Simulation summary

With SevenNet-0 (machine-learned potential), we obtain for Hf2Ti2BiSb in I4mm, tetragonal (remark: without LO-TO splitting) a top optical phonon of 228 cm⁻¹. Calculations on Co2Cu2GaSb in P-6m2 with MACE-MPA-0 (machine-learned potential) (remark: without LO-TO splitting) yield a top optical phonon of 254 cm⁻¹. With SevenNet-0 (machine-learned potential), we obtain for Fe7Ni in I4/mmm, tetragonal (remark: without LO-TO splitting) a top optical phonon of 260 cm⁻¹. With MACE-MPA-0 (machine-learned potential), we obtain for Mn2Ge in P-62m, hexagonal (remark: doubtful: it relaxed to a cell whose proportions differ from the given one's by over 8%; without LO-TO splitting) a top optical phonon of 270 cm⁻¹.